Computed values

PBE0-D3(BJ)//ωB97X-D3(BJ) predicts that MoO2Br2 + SiHCl → MoO2(SiHBrCl)Br (insertion, gas phase) (remark: the same calculation in ωB97M-V missed its lab check on transition metals' reaction enthalpies; a species has a lower, rearranged form) has a H(products) − H(reactants) at 298 K of -174.1 kJ mol⁻¹.
rev-vdW-DF2 predicts that SiH3SiHSiH3* on PF3-precovered Ni-terminated δ-Ni2Si(100) (cell axes ordered b < a < c, 2.9 PF3 per nm²) (1.05 nm² cell) (remark: the layer rearranges into a higher form than its reference, and a lower one may exist; an adsorbate has partly split) has a net QTAIM charge on the adsorbate of 0.50 e, a ΔWF on adsorption of -0.25 eV and a wavenumber of the stiffest harmonic adsorbate mode of 2206 cm-1.
rev-vdW-DF2//r2SCAN+rVV10 gives the removal of one surface atom as AuF3(g) on F/Au(111) with 4.6 F atoms nm⁻² adsorbed on the originally clean surface (0.87 nm² cell) (remark: not checked against measurements; an upper bound) an E_removal (easiest site found, any ligands from the surface) of 3.54 eV.
r2SCAN+rVV10 gives a chromium adatom on nickel (100) (remark: this method missed its lab check on metal adatoms) an E_ad, free-atom reference (negative for exothermic adsorption) of -3.031 eV.
r2SCAN+rVV10 gives rock salt Al0.67Sc0.33N with As on 2.08% of the anion sites (stress-free, one quasi-random Al32Sc16N47As cell) a mean Bader charge on Al atoms of 2.52 e, a mean Bader charge on Sc atoms of 1.89 e, a mean Bader charge on N atoms of -2.31 e and a mean Bader charge on As atoms of -2.16 e.
DD-r2SCAN predicts that the Cu–Sc complex (Cu_i–Sc_Hf) in monoclinic HfO2 (P21/c) (net spin 1 μB at charge +1 and 0 μB at charge 0) has an ε(+/0) − E_v of 3.44 eV and an E_c − ε(+/0) of 3.14 eV.
r2SCAN predicts that a Si dangling bond (backed by three O) with added NH2 near the interface of SiO2 on Si0.75Ge0.25(001) strained to Si (3.6 Å into the amorphous SiO2 from interface 2) (remark: one site in one model; the site was built around H, so may be tight; a lower structure may be missing; not checked against measurements) has a binding energy of NH2 at the defect relative to a free NH2 radical (positive if bound), same charge 0 before and after of 4.94 eV, a binding energy (bound if positive) w.r.t. the free NH2 radical, p-type limit with E_F at the VBM of Si0.75Ge0.25 of 4.94 eV, an E_bind (gas-phase NH2 radical reference, >0 = bound), E_F at midgap of Si0.75Ge0.25 of 4.94 eV and a binding energy of NH2 (positive for bound) referenced to the free NH2 radical, E_F at the conduction-band minimum of Si0.75Ge0.25 of 4.94 eV.
ωB97M-V//ωB97X-D3(BJ) predicts that the gas-phase dissociation TeCl(NEt2) → Te(NEt2) + Cl (remark: not checked against measurements) has a bond cleavage energy at 0 K of 2.74 eV.
transition-state theory on PBEsol with r2SCAN+rVV10's prefactor predicts that a single Pt adatom on Cu(110) (remark: the same calculation in r2SCAN+rVV10 missed its lab check on barriers) has a jump rate per path along the easiest diffusion direction at 25 °C of 3600 s⁻¹, a jump rate per path along the easiest diffusion direction at 100 °C of 200000 s⁻¹, a jump rate per path along the easiest diffusion direction at 250 °C of 2e+07 s⁻¹ and a jump rate per path along the easiest diffusion direction at 400 °C of 2.6e+08 s⁻¹.
LAK on r2SCAN geometries predicts that an O atom (bonded to 1 In, 1 Ga and 1 Zn at 1.82 to 2.11 Å) in amorphous In-Ga-Zn-O (In:Ga:Zn = 1:1:2) (defect-free, quenched sample 7) (remark: such values missed their lab check; a learned potential made the glass) has a ¹⁷O quadrupole coupling constant (C_Q) of 4.32 MHz.
PBEsol on HSE06 geometries predicts that the Mg–Ga complex (Mg_Al–Ga_Al) in AlN (charge 0, spin 1/2, about Cs symmetry, nucleus: Ga with 4 N at 1.92 to 1.96 Å, part of the defect, 1.96 Å from the atom with the most spin) has a nuclear quadrupole coupling constant (NQCC) of gallium-69 of 15.4 MHz and a ∫(ρ↑ − ρ↓) dV over the atom's Voronoi cell of 0.000 electrons.
harmonic transition-state theory on RPBE//rev-vdW-DF2 gives the reaction Pt(CH3)3(Cp)* → Pt(CH3)3* + (Cp)* on Si-terminated PtSi(011) (axes b < a < c) precovered with 17.7 Pt per nm² (1.58 nm² cell) (remark: an adsorbed state may be short-lived; the barrier may be far too high, as the path may not begin at the reactant's lowest pose; the surface itself rearranges; may be too fast, as any rise to the separated fragments isn't counted) a 200 °C forward rate constant, log10(k/s⁻¹) of 4.1, a 300 °C forward rate constant, log10(k/s⁻¹) of 5.5 and a 400 °C forward rate constant, log10(k/s⁻¹) of 6.5.
RPBE gives CdSe (P63mc) (wurtzite structure, in tension along [2-1-10], other stresses relaxed) a Cauchy stress at 1% tensile strain of 0.40 GPa, a Cauchy stress at 2.5% tensile strain of 0.97 GPa, a Cauchy stress at 5% tensile strain of 1.86 GPa, a Cauchy stress at 7.5% tensile strain of 2.63 GPa, a Cauchy stress at 10% tensile strain of 3.29 GPa and a Cauchy stress at 12.5% tensile strain of 3.84 GPa.
r2SCAN predicts that an O atom (bonded to 2 Ga and 2 Zn; 3.02 Å from the defect) at an O vacancy with one H 2.4 Å away (charge -1; as H on metal; the missing O was bonded to 1 Ga and 2 Zn; the metals nearest to the vacant site are Ga at 1.4 Å, Zn at 1.6 Å, Zn at 1.7 Å, Ga at 3.3 Å and Ga at 3.4 Å) in non-crystalline Ga-Zn oxide of metal composition Ga:Zn = 1:1 (remark: not checked against measurements; a learned potential made the glass; metals trap two of the electrons; without the cell's charged background, about 0.2 eV higher per unit of positive charge; with the core hole its sign may differ) has an initial-state oxygen 1s core-electron binding energy minus its mean value in the film without defects of 0.44 eV and an initial-state oxygen 1s core-electron binding energy minus that of the same atom without the defect of -0.19 eV.
HSE06 on r2SCAN geometries gives a Ga atom (neighbours O at 1.87, 1.88, 1.88, 1.93 and 2.11 Å; nearest metal Ga at 3.12 Å; 5.09 Å from the defect) at an O vacancy with one H 3.4 Å away (charge 0; as H on metal; the missing O was bonded to 3 In and 1 Ga; the metals nearest to the vacant site are In at 1.6 Å, Ga at 2.2 Å, In at 2.3 Å, In at 3.3 Å and Ga at 3.6 Å) in non-crystalline In-Ga oxide of metal composition In:Ga = 1:1 (remark: a learned potential made the glass; this form is never the stable one in HSE06) a s-orbital spin population in the atom's PAW sphere of 0.001 electrons, a p-electron spin moment of the atom within its PAW sphere of 0.002 electrons and a net spin of d character in the atom's projector augmented-wave sphere of 0.001 electrons.
rev-vdW-DF2 gives the reaction Ru(C6H6)(tmm)* → Ru(tmm)* + C6H6* on Ru(0001) precovered with 7.5 CO per nm² (1.59 nm² cell, tmm: trimethylenemethane) (remark: this method missed its lab check on clean surfaces' barriers; DFT didn't follow the whole path) an activation energy from the adsorbed reactant of 1.04 eV.